Calculations on Rh$_{8}$IrAg$_{3}$Zn$_{12}$ [I4/mmm, #139] with PBEsol yield a ΔE$_{f}$ of -0.34 eV per atom.
With HSE06, we obtain for Pb$_{2}$BrF$_{3}$ [Pmn2$_{1}$, #31] a computed E$_{g}$ (direct) of 4.39 eV.
Calculations on ErAuSn [P6$_{3}$mc, #186] with PBE (remark: 4f moments left out) yield a net spin moment of 0.00 Bohr magnetons per atom.
With HSE06, we obtain for LiOH·H$_{2}$O [Pm, #6] a computed E$_{g}$ (direct) of 6.84 eV.